First-principles data

Within harmonic transition-state theory on r2SCAN+rVV10//rev-vdW-DF2, the dissociation of adsorbed N<sub>2</sub>H<sub>4</sub> into adsorbed NH<sub>2</sub>NH and H on CH<sub>2</sub>CHCH<sub>2</sub>-precovered Rh(211) (2.8 CH<sub>2</sub>CHCH<sub>2</sub> per nm²) (surface cell area 1.07 nm²) (remark: the same calculation in rev-vdW-DF2 missed its lab check on clean surfaces' barriers; the layer rearranges into a higher form than its reference, and a lower one may exist; the slab's lower magnetic state isn't used) is found to have a 300 °C reverse rate constant per site at unit coverages, log10(k/s⁻¹) of 4.3.
Within harmonic transition-state theory on RPBE//rev-vdW-DF2, the reaction Si3H8* → SiH3SiHSiH3* + H* on Si-terminated Mo3Si(110) precovered with 3.0 CO per nm² (1.35 nm² cell) (remark: an adsorbate has partly split) is found to have a 300 °C reverse rate constant per site at unit coverages, log10(k/s⁻¹) of 5.6.